Computed values

Li2CdSiSe4 in I-4, -2.4% uniaxial strain along [100] by vdW-DF-cx → theoretical energy band gap 2.41 eV